Computed values

When PH₃ bound to hydroxylated monoclinic HfO₂(001), areal density of bridging OH 7.6/nm² (coverage 0.95 per nm², intact) is calculated with r2SCAN+rVV10, the shortest P_ads–Hf_surf bond distance is 2.96 angstrom and the largest adsorption-induced change in P-H bond length is -0.009 angstrom.